indium vanadate-I, substitutional phosphorus on the oxygen site (site 1 of 5), 1 in 32
functional: LDA+U
net spin magnetization integrated over the cell: 1 μ_B
highest spin moment of any atom: 0.447 μ_B

GaBi3O6 (P21/c), substitutional nitrogen on the oxygen site (site 2 of 3), 1 in 24
functional: DFT-LDA
net spin magnetization integrated over the cell: 1 μ_B
highest spin moment of any atom: 0.481 μ_B

LiHAlPO5 (P-1), substitutional germanium on the phosphorus site, 1 in 4
functional: r²SCAN
net spin magnetization integrated over the cell: 1 μ_B
highest spin moment of any atom: 0.384 μ_B

chalcopyrite CuInS2 (I-42d), Ni substituting for In, 1 in 10
functional: GGA-PBEsol
remark: doubtful: the moment doesn't fit the electron count, so bands are partly filled on this k-mesh
net spin magnetization integrated over the cell: 2.184 μ_B
highest spin moment of any atom: 0.973 μ_B

AlCuF6 (R-3), neutral copper vacancy, 32-atom cell
functional: PBEsol+SOC
net spin magnetization integrated over the cell: 8.988 μ_B
highest spin moment of any atom: 1.104 μ_B
magnitude of the largest atomic orbital magnetic moment: 0.102 μ_B

pyrite-type lead dioxide, substitutional iridium on the lead site, 1 in 8
functional: r²SCAN+rVV10
remark: doubtful: the moment doesn't fit the electron count, so bands are partly filled on this k-mesh
net spin magnetization integrated over the cell: 1.469 μ_B
highest spin moment of any atom: 0.766 μ_B

Zr3PbO7 (P21/m), substitutional phosphorus on the oxygen site (site 6 of 7), 1 in 28
functional: r²SCAN
net spin magnetization integrated over the cell: 1 μ_B
highest spin moment of any atom: 0.427 μ_B

ytterbium orthovanadate (I41/amd), substitutional strontium on the ytterbium site, 1 in 6
functional: HSE
net spin magnetization integrated over the cell: 5.998 μ_B
highest spin moment of any atom: 1.196 μ_B

As2OS2 (P1), neutral arsenic vacancy (site 4 of 4), 30-atom cell
functional: rVV10
net spin magnetization integrated over the cell: 1 μ_B
highest spin moment of any atom: 0.130 μ_B

Ba2CrNbO6 (Fm-3m), Co substituting for Cr, 1 in 4
functional: r²SCAN+rVV10
remark: not the ground state; doubtful: the moment doesn't fit the electron count, so bands are partly filled on this k-mesh
net spin magnetization integrated over the cell: 12.69 μ_B
highest spin moment of any atom: 3.014 μ_B

Tb2Ba3O5Cl2 (I4/mmm), substitutional bromine on the chlorine site, 1 in 4
functional: r²SCAN
net spin magnetization integrated over the cell: 24 μ_B
highest spin moment of any atom: 5.810 μ_B

HP2-SiS2 (P21/c), Ir substituting for Si (site 1 of 3), 1 in 12
functional: r²SCAN
net spin magnetization integrated over the cell: 1 μ_B
highest spin moment of any atom: 0.408 μ_B

hexagonal LaBr3 (P63/m), Se substituting for Br, 1 in 18
functional: DFT-LDA
net spin magnetization integrated over the cell: 1 μ_B
highest spin moment of any atom: 0.785 μ_B

ordered Sn0.25Ge0.25Si0.5O2 (Pm), substitutional nitrogen on the oxygen site (site 2 of 8), 12.5% N
functional: DFT-LDA
net spin magnetization integrated over the cell: 1 μ_B
highest spin moment of any atom: 0.687 μ_B

ordered HfS0.5Se1.5 (P3m1), substitutional vanadium on the hafnium site (next to 3 S and 3 Se), 1 in 8
functional: r²SCAN+D3(BJ)
remark: doubtful: the moment doesn't fit the electron count, so bands are partly filled on this k-mesh
net spin magnetization integrated over the cell: 1.248 μ_B
highest spin moment of any atom: 1.488 μ_B

cubic perovskite strontium metasilicate, substitutional yttrium on the strontium site, 1 in 8
functional: r²SCAN
remark: doubtful
net spin magnetization integrated over the cell: 0.407 μ_B
highest spin moment of any atom: 0.026 μ_B